r2SCAN, against HSE06's band edges run on rhombohedral CuLiTe2Zn [R3m, no. 160], H interstitial defect finished: donor level below the CBM = 1.15 eV, acceptor energy level EA measured from the top of the valence band = 0.57 eV, deepest defect energy level (above the VBM or below the CBM, whichever is closer) = 0.57 eV, formation energy of H_i⁺ at the VBM relative to H2 gas = 1.64 eV
HSE06 hybrid DFT run on cubic La5O12Y3 [I2_13, no. 199] finished: calculated bandgap = 5.2 eV